Ir2 Sn1 U2 in No. 127 by HSE → D(E) averaged from about 0.4 eV below to about 0.4 eV above EF 0.560 states/eV per atom, spin polarization near the Fermi level 23.88 %, maximum local spin moment 1.901 μ_B